Calculated properties

compound  space group  functional  average net Bader charge per Sr atom [e]  average net Bader charge per Ni atom [e]  average net Bader charge per Cu atom [e]  average net Bader charge per As atom [e]
Sr2Ni3CuAs4  P-4m2  r²SCAN  1.38  -0.09  0.10  -0.65